First-principles data

intermetallic V3W3Mo (space group P-1, triclinic) by r2SCAN => worst-axis ρ0λ 12.4 ×10⁻¹⁶ Ω m²
lanthanum scandium cobalt boride LaScCo4B4 (space group P4/mmm, tetragonal) by r2SCAN => worst-axis ρ0λ 23.0 ×10⁻¹⁶ Ω m²
intermetallic CaYAu2In4 (space group Amm2, orthorhombic) by r2SCAN => worst-axis ρ0λ 34.2 ×10⁻¹⁶ Ω m²
indium rhodium telluride InRh3Te5 (space group P2/m, monoclinic) by r2SCAN => worst-axis ρ0λ 87.2 ×10⁻¹⁶ Ω m²
LaRhGa2Si (space group Imm2) by r2SCAN => worst-axis ρ0λ 19.8 ×10⁻¹⁶ Ω m²
barium gold germanide Ba2Au3Ge (space group Pmm2, orthorhombic) by r2SCAN => worst-axis ρ0λ 32.0 ×10⁻¹⁶ Ω m²
scandium magnesium cobalt carbide Sc2MgCoC (space group P4/mmm, tetragonal) by r2SCAN => worst-axis ρ0λ 65.6 ×10⁻¹⁶ Ω m²
Sn3Pt2PdYbLa2 (space group Amm2, orthorhombic) by r2SCAN => worst-axis ρ0λ 47.1 ×10⁻¹⁶ Ω m²
La8IrPt2 (space group C2/m) by r2SCAN => worst-axis ρ0λ 31.2 ×10⁻¹⁶ Ω m², spin polarization P of the electric current 10 %
intermetallic Ca2In4Bi3 (space group C2/m, monoclinic) by r2SCAN+rVV10 => worst-axis ρ0λ 26.1 ×10⁻¹⁶ Ω m²
intermetallic Ca2PtAu3Ga4 (space group P-4m2, tetragonal) by r2SCAN => worst-axis ρ0λ 65.0 ×10⁻¹⁶ Ω m²
magnesium titanium rhodium boride Mg2TiRh5B2 (space group P4/mbm, tetragonal) by r2SCAN => worst-axis ρ0λ 30.8 ×10⁻¹⁶ Ω m²
Sn4SbP2 (space group R-3m) by r2SCAN+rVV10 => worst-axis ρ0λ 33.9 ×10⁻¹⁶ Ω m²
intermetallic Hf2GaBi3 (space group P-4m2, tetragonal) by r2SCAN => worst-axis ρ0λ 44.6 ×10⁻¹⁶ Ω m²
In2ZnPt2RhY3 (space group Amm2, orthorhombic) by r2SCAN => worst-axis ρ0λ 21.1 ×10⁻¹⁶ Ω m²
intermetallic CaNiRh2Ga4 (space group R-3m, rhombohedral) by r2SCAN => worst-axis ρ0λ 42.6 ×10⁻¹⁶ Ω m²
calcium chromium cobalt phosphide CaCrCoP2 (space group I-4m2, tetragonal) by r2SCAN => worst-axis ρ0λ 23.0 ×10⁻¹⁶ Ω m²
Ca2Rh3IrSn4 (space group P-4m2) by r2SCAN => worst-axis ρ0λ 42.9 ×10⁻¹⁶ Ω m²
intermetallic Ta3Ru2Rh (space group P4/mmm, tetragonal) by r2SCAN => worst-axis ρ0λ 28.3 ×10⁻¹⁶ Ω m²
ScNiSi3 (space group Cmmm) by r2SCAN => worst-axis ρ0λ 45.2 ×10⁻¹⁶ Ω m²
Sc4GePTe2 (space group P2/m, monoclinic) by r2SCAN => worst-axis ρ0λ 38.4 ×10⁻¹⁶ Ω m²
intermetallic Ba2Zn3In5 (space group Ibam, orthorhombic) by r2SCAN => worst-axis ρ0λ 22.5 ×10⁻¹⁶ Ω m²
NiTeSe2 (space group R-3m, rhombohedral) by r2SCAN => worst-axis ρ0λ 51.6 ×10⁻¹⁶ Ω m²
praseodymium scandium silicide Pr2Sc3Si4 (space group Pnma, orthorhombic) by r2SCAN => worst-axis ρ0λ 44.3 ×10⁻¹⁶ Ω m²
zirconium iron germanide ZrFe4Ge6 (space group I-42m, tetragonal) by r2SCAN => worst-axis ρ0λ 783 ×10⁻¹⁶ Ω m²
magnesium iridium zinc germanide MgIr4Zn2Ge (space group P4/mmm, tetragonal) by r2SCAN => worst-axis ρ0λ 13.8 ×10⁻¹⁶ Ω m²
barium gold phosphide Ba6Au3P (space group P21/c, monoclinic) by r2SCAN => worst-axis ρ0λ 95.8 ×10⁻¹⁶ Ω m²
intermetallic Ba3Mg4Sn4 (space group Immm, orthorhombic) by r2SCAN => worst-axis ρ0λ 602 ×10⁻¹⁶ Ω m²
MgPt2Cu (space group Cmmm) by r2SCAN => worst-axis ρ0λ 11.9 ×10⁻¹⁶ Ω m²
La6Zn2Ga (space group Fmmm) by r2SCAN => worst-axis ρ0λ 22.9 ×10⁻¹⁶ Ω m², spin polarization P of the electric current 0.0 %
bismuth copper zirconium sulfide Bi2CuZrS5 (space group Cmc21, orthorhombic) by r2SCAN+rVV10 => worst-axis ρ0λ 194 ×10⁻¹⁶ Ω m²
ScCuSi (space group P63mc) by r2SCAN => worst-axis ρ0λ 135 ×10⁻¹⁶ Ω m²